DFT-r2SCAN gives BaAu₅In₂ (Immm) a N(EF) including spin-orbit coupling of 0.36 per eV per atom.

In the lab, As2S3 (amorphous) shows a refractive index of 2.3815 (at 10000 nm, 298 K). In the lab, As2S3 (orpiment, P21/c) shows a size of the birefringence of 0.62 (at 589 nm). In the lab, As2S3 (phase not stated) shows an electronic permittivity of 7.5. r2SCAN+rVV10 shifted to the HSE06 gap gives anorpiment (arsenic(III) sulfide) (P1̄) a static refractive index n(0) of 2.57, a high-frequency dielectric constant ε∞ of 6.60, a RI at 589 nm of 2.76, a long-wavelength birefringence of 0.188, a birefringence (λ = 589 nm) of 0.230 and an Abbe number (νd) of 10.